DFT results

According to DFT-r2SCAN, Ba₂Mg₆SiGe₂ (Amm2) has an average distance d_avg from Si to the 5 nearest atoms of 2.775 Å.
At the DFT-PBEsol level, phosphorus incorporated on the nitrogen sublattice in Cr₃CN (Cmcm) (site fraction 1/6) shows an average DOS within approximately ±0.4 eV of the Fermi level of 0.857 states/eV per atom.
At the DFT-r2SCAN level, a (001) film of ScSe2 (about 10 Å thick, with S for the outermost Se) shows an E_vac − E_CBM of 4.3 eV.
At the PET-MAD-S 1.6 (machine-learned potential) level, a neutral scandium-site vacancy (6-fold site) in Sc₄C₂F (R3̄m) (relative to the pure elements, supercell of 28 atoms) shows an E_form of 2.9 eV.
According to DFT-HSE06, the (001) pyrite-type SiN₂ surface (film thickness 8.9 Å) has a fraction of incident light absorbed by the unsupported film at 589 nm of 0.000 % and a fraction of incident light absorbed by the unsupported film at 193 nm of 2.645 %.
According to MACE-MPA-0 (machine-learned potential), Fe₃Co₂Ni₅ (P2/m) has a bulk elastic modulus of 201 GPa.
According to DFT-r2SCAN, tin incorporated on the phosphorus sublattice (3-fold site) in BaP₃ (C2/m) (site fraction 1/24) (remark: doubtful: the moment doesn't fit the electron count, so bands are partly filled on this k-mesh) has a computed largest gap near EF of 0.485 eV and a computed gap between the highest occupied and lowest unoccupied levels of 0.000 eV.
At the rev-vdW-DF2 level, a 2D sheet of InGa₂Te₃ (C2/m) (1-layer) shows a computed electronic band gap of 1.2 eV.
At the r²SCAN+D3(BJ)-ATM level, the (110) surface of Sc5Cu4Al (P4/mmm) (9.1 Å film) shows a work function of 3.7 eV.
At the DFT-r2SCAN level, RhCo₃ (P6₃/mmc) shows an average DOS within approximately ±0.2 eV of the Fermi level of 0.754 states/eV per atom, a spin polarization around the Fermi energy of -61.04 %, a VRH shear modulus G of 87.61 GPa, a Young's modulus (Voigt–Reuss–Hill average) of 233.3 GPa, a single-crystal elastic constant C11 of 343.1 GPa and a single-crystal elastic constant C12 of 195.7 GPa.
At the DFT (LDA) level, the (010) caesium tribromide surface (Pnma) (film thickness 13.1 Å) shows an IP of 6.3 eV.
According to r²SCAN+D3(BJ), the (112̄0) Y₂SnC surface (R3̄m) (film thickness 3.6 Å) has a surface energy γ of 1.2 J m⁻².